Calculated properties

1. low-density amorphous InGaZnO₄ (4.75 g/cm³), In atom (neighbours O at 2.08, 2.12, 2.19, 2.28, 2.37 and 2.37 Å; nearest metal Zn at 3.13 Å; 2.61 Å from the defect) at interstitial H (charge +1; as a hydroxyl; nearest metals In at 2.6 Å, In at 2.6 Å, Zn at 2.8 Å, In at 2.8 Å and Zn at 3.0 Å): HSE06 on r2SCAN geometries (remark: such values missed their lab check, which had only other elements; a learned potential made the glass) quadrupole coupling C_Q of ¹¹⁵In -298 MHz, field-gradient asymmetry η 0.43